Calculated properties

The (001) surface of V2W5 (C2/m) (20.6 Å film) was studied in r2SCAN+SOC, where its DOS within ~0.2 eV of E$_F$ equals 0.570 states/eV per atom. Within PBEsol, a neutral aluminum vacancy in cubic HfMn$_4$Al (F$\bar{4}$3m) (periodic cell with 24 atoms) is found to have a DOS within ~0.4 eV of E$_F$ of 1.306 states/eV per atom. Within HSE06+D3, monoclinic Ge$_3$As$_2$Sb (C2/m) is found to have an average nearest-neighbor distance around Sb (CN = 3) of 2.629 angstrom. BaCaCoN2 (C2/m) was studied in PBEsol+DMFT, where its largest screened d-shell local moment in the paramagnetic phase equals 1.495 μ_B, its max. d-shell μ$_{inst}$ equals 1.916 μ_B and its quasiparticle mass enhancement 1/Z equals 3.610.